DFT results

According to PET-OMAD-S (machine-learned potential), ordered LaRu$_3$Si$_{1.5}$Ge$_{0.5}$ (#187) (remark: doubtful: the cell and its end members may not have kept one structure) has an energy of mixing from LaRu3Ge2 and LaRu3Si2 in the P6/mmm structure of 1.396 meV/atom.